1. Si7GeSn6 [Imm2, orthorhombic], at 8 GPa: r2SCAN meta-GGA volume per atom 23.8 Å³/atom
2. Al3PtW2 [R-3m, rhombohedral]: WC DOS within ~0.2 eV of EF 0.497 states/eV per atom